KIr2As2 (I4/mmm), (001) surface by r2SCAN -> surface formation energy 0.34 J/m2